First-principles data

[rev-vdW-DF2] adsorbed N(CH₃)₃ on W(110): nearest-neighbour N_ads–W_surf distance = 2.42 angstrom, C–N bond distance in the adsorbate = 1.49 angstrom